Simulation summary

1. beta-Si$_{3}$N$_{4}$, interstitial Ta ($\mathrm{Ta_{i}}$), charge +2, spin 3/2, about S6 symmetry, nucleus: N with 3 Si at 1.72 to 1.74 Å, 3.28 Å from the atom with the most spin, mean of 6 alike: DFT-HSE06 a$_{iso}$(¹⁴N) 1.56 MHz, ¹⁴N anisotropic hyperfine constant b (A∥ = a + 2b) 0.46 MHz, ¹⁴N NQCC -2.29 MHz, quadrupole asymmetry parameter 0.12, atomic spin population (Voronoi partitioning) 0.035 electrons, l = 0 projected spin population in the atom's PAW sphere 0.002 electrons